Calculated properties

Within LDA, the (100) surface of CaIr2SiGe [P4/nmm] (8.3 Å film) (remark: doubtful: it includes the strain energy of another functional's geometry) is found to have a γ_surf of 1.57 J/m^2.

Within r2SCAN+D3(BJ), a vanadium substitutional on tantalum (4-fold site) in triclinic Ta2W2S7Te [No. 1] (on 1 of 4 sublattice sites) is found to have a density of electronic states g(E) within roughly 0.4 eV on either side of the Fermi level of 0.386 states/eV per atom, a spin polarisation near the Fermi level of -10.60 %, a total spin magnetic moment of the cell of 1.941 μB and a largest local magnetic moment (spin contribution) of 1.116 μB.

O_i^× in cubic SrPdAg4 [No. 216] (24-atom supercell) was studied in r²SCAN, where its density of electronic states g(E) within roughly 0.4 eV on either side of the Fermi level equals 0.280 states/eV per atom.

Within r²SCAN, a (110)-oriented surface of cubic IrPtSi [No. 216] (slab thickness = 11.9 Å) is found to have a work function Φ of 5.13 eV.